DFT-r2SCAN predicts that a (110)-oriented surface of Si3C2Ge [No. 31] (film 8.9 angstroms in thickness) has a work function of 4.4 eV. mBEEF gives a (001)-oriented surface of Pd8AuZn2 [No. 12] (film 11.8 angstroms in thickness) a work function of 4.7 eV. DFT-PBEsol gives a (110)-oriented surface of MgAg2Zn [No. 225] (film 9.0 angstroms in thickness) a work function of 4.4 eV. vdW-DF2 gives a (11-20)-oriented surface of Ir7Rh2 [No. 162] (film 4.7 angstroms in thickness) a work function of 5.2 eV. DFT-PBEsol predicts that a (10-11)-oriented surface of HfTi6Sn4 [No. 166] (film 9.5 angstroms in thickness) has a work function of 3.9 eV. HSE12s predicts that the (100) surface of Zr2Zn3 [Fdd2] (6.9 Å film) has a work function of 3.6 eV. DFT-PBEsol gives a 2D sheet of Pt3TaTeSe7 (remark: doubtful) a work function of 4.6 eV. DFT-PBEsol predicts that a (001)-oriented surface of LaPdSn2 [No. 63] (film 4.6 angstroms in thickness) has a work function of 4.2 eV. DFT-PBEsol gives the (001) surface of Cs2VF4 [I4/mmm] (7.3 Å film) (remark: not the ground state; doubtful) a work function of 1.3 eV. DFT-r2SCAN gives a (001)-oriented surface of CaAgF4 [No. 88] (film 10.1 angstroms in thickness) a work function of 6.4 eV. DFT-PBEsol predicts that a (010)-oriented surface of Ag5Cu [No. 8] (film 7.1 angstroms in thickness) has a work function of 4.3 eV. PBEsol+SOC gives a (110)-oriented surface of Mg3Pr [No. 225] (film 5.2 angstroms in thickness) a work function of 3.5 eV.